Simulation summary

With a mean-field microkinetic model on RPBE//rev-vdW-DF2 (worse than guessing on published processes), we obtain for AB-type thermal ALD of CoSi on Co/Si-terminated CoSi(100) (A = Co(iPr-dad)2, B = Si₃H₈) (doses: 10 Pa for 2 s then 100 Pa for 10 s, with 5 s purges, iPr-dad: 1,4-diisopropyl-1,4-diazabutadiene) (remark: this model missed its lab check; growth from the precursor alone may be false; the model has no sink for the precursor's carbon, so any that stays limits growth; no growth of CoSi; that may be false, as this functional puts deposition too far uphill) a net Co growth per cycle (100 °C) of 0.00 atoms/nm², a net Si growth per cycle (100 °C) of 0.00 atoms/nm², a net Co growth per cycle (200 °C) of 0.00 atoms/nm², a net Si growth per cycle (200 °C) of 0.00 atoms/nm², a net Co growth per cycle (300 °C) of 0.00 atoms/nm² and a net Si growth per cycle (300 °C) of 0.00 atoms/nm².